Within r2SCAN meta-GGA, orthorhombic AlB4N5 in Imm2 (at 12 gigapascals) is found to have an a of 2.626 Å, a cell length b of 13.26 Å, a unit cell dimension c of 3.727 Å, a volumetric mass density of 3.588 g/cm3, a mean nearest-neighbour (NN) spacing of 1.577 Å and a shortest Al nearest-neighbour distance of 1.768 Å. Within SevenNet-0 (machine-learned potential), orthorhombic TiGaSi in Cmcm is found to have a heat of formation of -0.52 eV per atom.